First-principles data

Measurements on Si3N4 (amorphous) find a band gap of 5.0 eV (298 K). willemite-II Si3N4 in I-43d was studied in PBE0@PBE, where its calculated width of the largest electronic gap close to E_F equals 6.139 eV and its calculated energy gap between occupied and unoccupied states equals 6.139 eV.
Within RPBE, FeSi-type MnSi(001) (d_slab = 6.8 Å) is found to have a density of states N(E) averaged over approximately E_F ± 0.2 eV of 0.616 states/eV per atom, a spin polarisation near the Fermi level of -17.91 % and a highest spin magnetic moment among all atomic sites of 2.923 Bohr magnetons.
Within DFT (LDA), In₂CS(112̄0) in R3m, No. 160 (d_slab = 3.8 Å) is found to have a valence band maximum below the vacuum level of 5.4 eV.
Ni₂GeSi in P2₁/m, No. 11 was studied in DFT-PBE, where its unit-cell edge length a equals 5.294 angstrom, its lattice parameter b equals 3.403 angstrom, its c equals 5.766 angstrom, its ρ_calc equals 6.973 g/cm^3, its mean NN distance equals 2.317 angstrom and its cell angle beta (conventional cell) equals 90.06 °.
P substituting for S (site 1 of 3) in NbWS3Te in P3m1 (1 in 12) was studied in DFT-PBEsol (remark: doubtful), where its density of states N(E) averaged over approximately E_F ± 0.4 eV equals 0.502 states/eV per atom.
Within DFT-PBEsol, Cs₂SiF₆(110) in Fm3̄m, No. 225 (d_slab = 9.4 Å) is found to have an electron affinity of 1.3 eV.
vacancy-ordered double perovskite SnRb₂Cl₆(111) (d_slab = 17.5 Å) was studied in DFT-PBEsol, where its surface energy equals 0.1 J m-2.
Within DFT-PBEsol, InGd₃N in Pm3̄m, No. 221 (remark: doubtful) is found to have a density of states N(E) averaged over approximately E_F ± 0.4 eV of 0.995 states/eV per atom and a spin polarisation near the Fermi level of -61.00 %.